First-principles data

[hybrid DFT (HSE06)] ZnInGaO4 (R3m), Nb on Ga's site, with the pure elements as reservoirs (remark: a hybrid suits this metal reservoir poorly; not checked against measurements): defect formation energy E^f for a mid-gap Fermi level = -3.25 eV, favored charge state for the Fermi level at the gap center = 2 e, formation energy E_f of the defect with charge +2 for a Fermi level at the top of the valence band = -6.29 eV
[transition-state theory on rev-vdW-DF2//r²SCAN+rVV10] amorphous SiO2 with 4.1 OH per nm², reaction O-H* + MoO2Cl2 → O-MoO2Cl* + HCl at a full inhibitor layer of aniline (bound by aniline + OH* → C6H6N* + H2O; 3.4 per nm²), less one molecule per cell,, 1.45 nm² cell, gas at 10 Pa (remark: not checked against measurements; one patch of a glass that a learned potential made; the slab has a lower form; with estimated vibrations): Arrhenius activation energy at 400 °C, relative to the adsorbed state = 0.94 eV, log10 of the rate constant from the adsorbed state in s⁻¹ at 400 °C = 6.2, lg(k_rev/s⁻¹), T = 400 °C = 10.1, log10 γ (γ = reaction probability per collision) at 400 °C = -7.9